DFT results

PET-OMAD-S+D3(BJ) (machine-learned potential) predicts that the neutral P vacancy (next to 4 Nb and 2 Ta) in TaNbAsP (space group Pc) (relative to the pure elements, supercell of 32 atoms) has a formation energy of 5.0 eV.
DFT (PBEsol) gives a Pd$_6$Ge$_2$Sb(10-10) slab (space group P-62m) (12.3 Å thick film) a surface energy of 1.5 J/m2.